Computed values

DFT-r2SCAN run on rhombohedral ReMgLa2O6 (R-3, #148) finished: largest atomic moment = 1.37 μB, magnetisation = 0.00 T, lead of parallel spins over the best other order = -19 meV per magnetic atom
r2SCAN+U run on rhombohedral MnNaCl4 (R-3, #148) finished: largest atomic moment = 3.77 μB, magnetisation = 0.31 T, lead of parallel spins over the best other order = 18.3 meV per magnetic atom
r2SCAN+U+rVV10 run on NaAg4Mn2Cl12 (P-1) finished: largest atomic moment = 4.45 μB, magnetisation = 0.03 T, lead of parallel spins over the best other order = -5 meV per magnetic atom
DFT-r2SCAN run on orthorhombic Cu2P2O7 (Imm2, #44) finished: largest atomic moment = 0.69 μB, magnetisation = 0.00 T, lead of parallel spins over the best other order = -19 meV per magnetic atom
DFT-r2SCAN run on cubic MnNiO2 (Fd-3m, #227) finished: largest atomic moment = 4.09 μB, magnetisation = 0.00 T, lead of parallel spins over the best other order = -155 meV per magnetic atom
DFT-r2SCAN run on MnTlAs (P4/nmm) finished: largest atomic moment = 3.89 μB, magnetisation = 0.00 T, size of the spin polarisation at Fermi level = 0.0 %, lead of parallel spins over the best other order = -364 meV per magnetic atom
r2SCAN+U+rVV10 run on orthorhombic CoTeO3 (Pnma, #62) finished: largest atomic moment = 2.61 μB, magnetisation = 0.00 T, lead of parallel spins over the best other order = -13 meV per magnetic atom
r2SCAN+U run on trigonal VMn2Cl6 (P-31m, #162) finished: largest atomic moment = 4.49 μB, magnetisation = 0.41 T, lead of parallel spins over the best other order = -11.9 meV per magnetic atom
DFT-r2SCAN run on MoF3 (P4/mmm) finished: largest atomic moment = 1.17 μB, magnetisation = 0.00 T, lead of parallel spins over the best other order = -192.1 meV per magnetic atom; vs lab value: MoF3 (distorted ReO3 type, R-3c): ordered moment = 3 μB (for Mo)
DFT-r2SCAN run on tetragonal MnPS4 (I-4, #82) finished: largest atomic moment = 3.66 μB, magnetisation = 0.34 T, lead of parallel spins over the best other order = 8 meV per magnetic atom
r2SCAN+rVV10 run on monoclinic ordered Mg1.5Cd1.5MnTe4 (P21/m, #11) finished: largest atomic moment = 4.39 μB, magnetisation = 0.00 T, lead of parallel spins over the best other order = -5 meV per magnetic atom
DFT-r2SCAN run on rhombohedral IrCoMnSi (R-3m, #166) finished: largest atomic moment = 3.39 μB, magnetisation = 1.19 T, size of the spin polarisation at Fermi level = 100 %, lead of parallel spins over the best other order = 41 meV per magnetic atom